DFT results

When CaVB4 (calcium vanadium boride) [P6/mmm, no. 191] is calculated with r2SCAN, the average interband dielectric loss factor ε″ over the 800–2500 nm band is 25.
When SrZnSi (strontium zinc silicide) [C2/m, no. 12] is calculated with r2SCAN, the average interband dielectric loss factor ε″ over the 800–2500 nm band is 14.
We ran r2SCAN on Ca2HfPt4Ge3 [P-4m2] and found that its average interband dielectric loss factor ε″ over the 800–2500 nm band is 28.
When intermetallic Hf3Zn2Ga4 [C2/m, no. 12] is calculated with r2SCAN, the average interband dielectric loss factor ε″ over the 800–2500 nm band is 29.